First-principles data

reaction Ti(N(CH3)2)2(NH2)Cl* → Ti(N(CH3)2)2Cl* + NH2* on N/Ti-terminated TiN(100) by harmonic transition-state theory on rev-vdW-DF2 (remark: this method missed its lab check on barriers) -> log10 of the forward rate constant in s⁻¹ (200 °C) -2.4, log10 of the forward rate constant in s⁻¹ (300 °C) 0.5, log10 of the forward rate constant in s⁻¹ (400 °C) 2.5, log10 of the backward rate constant in s⁻¹ (300 °C, per site at unit coverages) 10.3
polar orthorhombic (Pca21) ZrO2, (111) film at +2% biaxial strain by r2SCAN+rVV10 -> volume per cation site 34.68 Å³, mean polar displacement of the anions from their fluorite sites 0.263 Å, mean in-plane stress (positive if tensile) 6.2 GPa
Ni3Sn-type La$_3$Al (space group P6$_3$/mmc, hexagonal), crystal structure from r2SCAN by r²SCAN -> ballistic conductance per area (across the (0001) plane) 0.387 ×10¹⁵ S/m², ballistic conductance per area (across the (10-10) plane) 0.537 ×10¹⁵ S/m², ballistic conductance per area (across the (11-20) plane) 0.534 ×10¹⁵ S/m², ballistic conductance per area (across the (10-11) plane) 0.481 ×10¹⁵ S/m²
bare buckled-dimer Ge(100)-p(2×2) vs a-SiO$_2$ (4.1 OH/nm²), initial uptake of SiH3Cl with no inhibitor, precursor pressure of 10 Pa by transition-state theory on optB88-vdW//r2SCAN+rVV10 (no better than guessing on published processes) (remark: r2SCAN+rVV10 missed its lab check on sticking probabilities; first steps on ideal surfaces, not a film's selectivity; one patch of a glass that a learned potential made; the limits are for a further step that takes 1 s or no time; the slab has a lower form; this approach missed its lab check on selectivity) -> lower limit of log10 of the uptake rate on bare Ge over that on SiO2 (400 °C) 1.5, lower limit of log10 of the uptake rate on bare Ge over that on SiO2 (500 °C) -0.1, lower limit of log10 of the uptake rate on bare Ge over that on SiO2 (600 °C) -1.4, upper limit of log10 of the uptake rate on bare Ge over that on SiO2 (400 °C) 4.2, upper limit of log10 of the uptake rate on bare Ge over that on SiO2 (500 °C) 3.7, upper limit of log10 of the uptake rate on bare Ge over that on SiO2 (600 °C) 3.3
alpha-Ga2O3 (space group R-3c), As on O's site, charge -1, no free-carrier scattering, 1e20 defects/cm³ by PBEsol (partly with r2SCAN force constants) + T-matrix and Boltzmann transport (remark: the same calculation in r2SCAN missed its lab check on dopants that give free carriers; the defect's scattering is probably a little low) -> mean phonon-defect scattering rate from the force-constant change alone (1.5 THz) 24 ns⁻¹, mean phonon-defect scattering rate from the force-constant change alone (2 THz) 180 ns⁻¹, mean phonon-defect scattering rate from the force-constant change alone (3 THz) 170 ns⁻¹, mean phonon-defect scattering rate from the force-constant change alone (4 THz) 130 ns⁻¹, mean phonon-defect scattering rate from the force-constant change alone (6 THz) 140 ns⁻¹, mean phonon-defect scattering rate from the force-constant change alone (8 THz) 170 ns⁻¹
Pbcn Hf$_{0.5}$Zr$_{0.5}$O$_2$ (100) slab in vacuum (6 cation layers), indexing cell: 4.9 × 5.7 × 5.2 Å, cation order: alternating Hf/Zr planes, adsorbates: none by r2SCAN+rVV10 (remark: this method missed its lab check) -> change from the bulk in the spacing between cation layers 1 and 2 (counted from the surface, mean of both faces) -0.9 %, change from the bulk in the spacing between cation layers 2 and 3 (counted from the surface, mean of both faces) 0.4 %, change from the bulk in the spacing between cation layers 3 and 4 (counted from the surface, mean of both faces) -0.2 %
Ru(0001) (clean surface), tricarbonyl(trimethylenemethane)ruthenium adsorbed on a full inhibitor layer of 1,2,4-triazole (bound by triazole → C2H3N3*; 3.8 per nm²), less one molecule per cell,, supercell area of 1.57 nm² by transition-state theory on r2SCAN+rVV10 (remark: not checked against measurements; it binds more strongly between the inhibitors; with estimated vibrations) -> Arrhenius activation energy of molecular desorption (250 °C) 0.74 eV, log10 of the prefactor of molecular desorption in s⁻¹ (250 °C) 17.6, log10 of the rate constant of molecular desorption in s⁻¹ (150 °C) 8.7, log10 of the rate constant of molecular desorption in s⁻¹ (250 °C) 10.4, log10 of the rate constant of molecular desorption in s⁻¹ (350 °C) 11.5
titanium-doped HfO$_2$, monoclinic P21/c polymorph, 18.8% cation-site doping, zero stress, one Hf$_{26}$Ti$_6$O$_{64}$ special quasirandom structure (SQS) by r2SCAN+rVV10 -> monoclinic angle 99.3 degrees, volume per cation site 33.38 Å³
interfacial O in the Rh(111)/Ta-TaN(0001) coincidence interface (Ta-terminated TaN, WC structure type), 1.00 nm² of interface per solute atom, surface cell ratio 16:13, relative rotation 13.9°, residual TaN strain 1.5% / 1.5% by r²SCAN (remark: not checked against measurements; an idealized interface, with no sites tried inside the TaN) -> segregation energy from an interstitial site in bulk Rh (negative if bound) (most stable site) -3.69 eV
zinc-blende ZnS (space group F$\bar{4}$3m, cubic), tin replacing zinc, total magnetization (μB): 0 for q = +2, 1 for q = +1 by r²SCAN -> mass-weighted displacement ΔQ between the charge states (+2/+1) 2.22 amu^½ Å, largest displacement of an atom between the charge states (+2/+1) 0.15 Å
Al$_3$Sc (space group Pm$\bar{3}$m, cubic), zinc replacing aluminum by PBEsol + defect scattering theory (remark: not checked against measurements) -> residual resistivity in the dilute limit 1.16 μΩ cm per at.%
gas-phase dissociation SiH3(dmp) → SiH2(dmp) + H, dmp: 3-dimethylaminopropyl by PBE0-D3(BJ)//ωB97X-D3(BJ) (remark: not checked against measurements) -> bond dissociation energy at 0 K 3.61 eV